formula, symmetry, functional, remark, ΔH_mix relative to CdSe (P63mc) and ZnSe (P63mc) [meV/atom]
CdSe6Zn5, "P31m, trigonal", LDA (VWN), doubtful: it includes the strain energy of another functional's geometry, 4.332